{"formula": "Cd₂GeSiO₆", "sg": "R3", "xc": "HSE06@PBE", "calculated widest gap near the Fermi level [eV]": 3.728, "calculated gap between filled and empty levels [eV]": 3.728}